Computed values

We ran r2SCAN on Zr4Co2C (Fd-3m, No. 227) and found that its shear modulus is 74 GPa and its Young's modulus of elasticity is 189 GPa.

When T′-La2CuO4 (I4/mmm, No. 139) is calculated with a learned potential, quasi-harmonic to first order, on a structure that the potential relaxed and DFT didn't, the average linear thermal expansion coefficient at 300 K (machine-learning potential) is 10.2 ppm/°C, the mean linear thermal expansion coefficient from 300 to 1000 K predicted by a machine-learning potential is 11.3 ppm/°C, the Grüneisen γ (300 K, ML potential) is 1.73, the thermal pressure coefficient at 300 K from a machine-learning potential is 4.23 MPa/K, the linear thermal expansion coefficient along the a axis at 300 K from a machine-learning potential is 9.1 ppm/°C and the linear thermal expansivity parallel to b at T = 300 K (machine-learned force field) is 9.1 ppm/°C. In the lab, La2CuO4 (Cmce) shows a linear thermal expansion coefficient of 13.8 10⁻⁶/K (293 to 1273 K, mean value).

We ran r2SCAN on NaCuTe (P63/mmc) and found that its theoretical Eg^dir is 1.09 eV.

When the (11-20) surface of BHS (R3m, No. 160) is calculated with r2SCAN+rVV10, the surface energy per unit area is 0.50 J m-2.

When Sr4HfIr2TaO12 (P-1, No. 2) is calculated with r2SCAN, the atomic volume is 12.8 Å³/atom.

When the (210) surface of MnP-type PtSi is calculated with r2SCAN, the work function is 5.23 eV. As measured, PtSi (Pnma) has a work function of 5.4 eV (300 K).

When the (001) surface of Na2NiCuAl4Si2 (I4/mmm, No. 139) (no spin) is calculated with r2SCAN, the surface energy per unit area is 0.23 J m-2.

When LaRh (P6_3/mmc, No. 194) is calculated with r2SCAN, the crystal density is 8.11 g/cm³, the decomposition energy ΔEd (compound minus competing phases) is -79 meV per atom, the crystal binding energy relative to isolated atoms is 5.49 eV/atom and the N(EF) is 0.32 per eV per atom.

We ran r2SCAN+U on MnTi3O8 (P2/m, No. 10) and found that its ΔEf is -2.90 eV/atom.

We ran HSE06, as a correction to r2SCAN+rVV10 on the (001) surface of Cu2CdGeSe3S (Cm, No. 8) and found that its HSE06-calculated ionization energy (IE) is 5.29 eV and its EA (HSE06, most stable surface) is 4.24 eV.

When the (010) surface of InAl2As3 (Pmn21) is calculated with RPBE, the energy of oxygen adsorption with the revised Perdew–Burke–Ernzerhof (RPBE) functional is 1.39 eV, the energy of sulfur adsorption with the revised Perdew–Burke–Ernzerhof (RPBE) functional is 0.11 eV and the RPBE adsorption energy of O relative to that of S is 1.28 eV.

We ran r2SCAN on LiCu3 (I4/mmm, No. 139) and found that its K0 is 108 GPa.

When Ca2Bi12Se7S14 (R-3, No. 148) is calculated with r2SCAN+rVV10, the K0 is 37 GPa.

We ran r2SCAN on ThCuBe (P6_3/mmc, No. 194) and found that its net magnetization is 0.00 Bohr magnetons per atom.

When RbBa2HfTaO7 (P4/mmm, No. 123) is calculated with HSE06, the theoretical Eg^dir is 2.72 eV.

When Zn2AlVN4 (Pc, No. 7) is calculated with HSE06, the theoretical band-gap energy is 3.45 eV.

When V2W10N13 (P4/mbm, No. 127) is calculated with r2SCAN, the ΔEf is -0.57 eV/atom.

When Co3NiPt4 (P4mm, No. 99) is calculated with r2SCAN, the crystal density is 16.01 g/cm³, the decomposition energy ΔEd (compound minus competing phases) is 54 meV per atom, the crystal binding energy relative to isolated atoms is 5.28 eV/atom and the N(EF) is 0.67 per eV per atom.

We ran HSE06 on VSbO4 (C2/c, No. 15) and found that its theoretical band-gap energy is 2.91 eV.

We ran r2SCAN+rVV10 on CdSb2O6 (P321, No. 150) and found that its net magnetization is 0.00 Bohr magnetons per atom.

When Nb2FeAl3 (P6_3/mmc, No. 194) is calculated with r2SCAN, the ΔEf is -0.41 eV/atom.

We ran r2SCAN+rVV10 on KSrCa3Co8GaGe7 (I4mm, No. 107) (remark: the magnetic order is undecided) and found that its net magnetization is 0.00 Bohr magnetons per atom.

We ran r2SCAN on Ba3MgSi2O8 (Fd-3, No. 203) and found that its crystal density is 4.40 g/cm³ and its crystal binding energy relative to isolated atoms is 5.88 eV/atom.

When NaMg6GaS8 (Fm-3m, No. 225) is calculated with HSE06, the theoretical band-gap energy is 2.65 eV.

We ran r2SCAN on TlCu2Te2 (P-3m1, No. 164) and found that its atomic volume is 25.8 Å³/atom.

We ran the study of doping limits (r2SCAN, against HSE06's band edges) on K2PdSe2 (Immm, No. 71) and found that its VBM-referenced Fermi energy at the hole-doping limit is -0.93 eV and its upper limit of the Fermi level under n-type doping, measured down from the CBM is -0.34 eV.

We ran r2SCAN on CsSc2S3 (P-3m1, No. 164) and found that its ΔEf is -2.01 eV/atom.

We ran r2SCAN on Ba4CaGa2Sb (I4/mcm, No. 140) and found that its ΔEf is -0.66 eV/atom.

When Sr2NF (R-3m, No. 166) is calculated with r2SCAN+rVV10, the atomic volume is 18.5 Å³/atom.

When BeGeN2 (I-42d) is calculated with derived from a search for surface states (r2SCAN) (remark: may differ on a face or cut of like energy), the fraction of the bulk semilocal band gap retained at the surface is 65 %.

We ran r2SCAN on LiMgHf2HgB7 (P-3m1, No. 164) and found that its net magnetization is 0.00 Bohr magnetons per atom.

When GdMg11FeSi11O36 (P1, No. 1) is calculated with r2SCAN, the atomic volume is 10.8 Å³/atom.